DFT results

baddeleyite (ZrO2), defect pair of substitutional Ti on the Zr site and substitutional F on the O site, charge 0, spin 1/2, on the O site with 3 Zr at a mean 2.09 Å, about C1 symmetry, nucleus: Ti with 6 O at 2.03 to 2.27 Å and 1 F at 2.14 Å, part of the defect and with the most spin by PBEsol on HSE06 geometries (remark: transition-metal guests' couplings missed their lab check; the orbital term is left out, and may be large) => dipolar hyperfine constant T for ⁴⁷Ti (A∥ = a_iso + 2T) 14.8 MHz
rock salt MgO, defect pair of an interstitial H atom and substitutional Ti on the Mg site, charge -1, spin 1, about C3v symmetry, nucleus: Ti with 1 H at 1.69 Å and 6 O at 2.23 to 2.25 Å, part of the defect and with the most spin by DD-PBE0 on HSE06 geometries (remark: transition-metal guests' couplings missed their lab check; the orbital term is left out, and may be large) => dipolar hyperfine constant T for ⁴⁷Ti (A∥ = a_iso + 2T) 4.16 MHz